Q: What does DFT (LDA) give for the (11-20) surface of Y3PtZn2 (space group P-3m1) (9.8 Å film) (remark: doubtful: it includes the strain energy of another functional's geometry)?
A: The surface energy per unit area is 1.23 J m⁻².

Q: What does DFT-PBEsol give for the (100) surface of Hf6MoAl (space group I4/mmm) (6.8 Å film)?
A: The theoretical energy band gap is 0.00 eV.

Task: estimate the hybrid DFT (HSE06) result for Pd4RuSc5(110) surface (space group P4/mmm) (film 4.6 angstroms in thickness).
Answer: N(E) within ~0.2 eV of EF 0.522 states/eV per atom

Q: What does DFT-PBEsol give for Cu6Ba3SiGe2 (space group C2/m)?
A: The heat of formation is -0.27 eV per atom.

Q: What does HLE17 give for IrNaRb2Br6(10-10) surface (space group P-3m1) (film 12.7 angstroms in thickness)?
A: The VBM depth below vacuum is 6.50 eV.

Task: estimate the evGW0@r²SCAN result for cation-ordered rock-salt NbLi3O4.
Answer: theoretical maximum gap around the Fermi energy 6.510 eV and theoretical HOMO-LUMO energy gap ΔEHL 6.510 eV

Q: What does r²SCAN+rVV10 give for Mn2CrSrF8(100) surface (space group Cmmm) (film 3.5 angstroms in thickness) (remark: not the ground state)?
A: The theoretical energy band gap is 0.00 eV.

Q: What does hybrid DFT (HSE06) give for BiSrBaAt(11-20) surface (space group R3m) (film 5.0 angstroms in thickness)?
A: The theoretical direct band gap is 1.473 eV.